Formula  Case  Theory  Remark  Result
amorphous HfO2 with 6.7 OH per nm²  HfCl4 adsorbed on a full inhibitor layer of 2,2,6,6-tetramethyl-3,5-heptanedione (enol) (bound by Hthd + OH* → C11H19O2* + H2O; 1.7 per nm²), 1.19 nm² cell  transition-state theory on r2SCAN+rVV10  not checked against measurements; one patch of a glass that a learned potential made; with estimated vibrations  log10(k_des/s⁻¹) for molecular desorption at 150 °C 12.6
otherwise H-terminated Si(001)-(2×1) with rebonded SB steps  reaction PH3(g) → PH2* + H* (dissociative adsorption) at two neighbouring rebonded atoms at a step's foot (bare Si and bare Si), slab model with a 4.73 nm² lateral cell  rev-vdW-DF2//r2SCAN+rVV10  r2SCAN+rVV10 missed its lab check on barriers  E_a (relative to the adsorbed state) 0.06 eV; TS energy vs. separated reactants -1.00 eV; reverse barrier 1.56 eV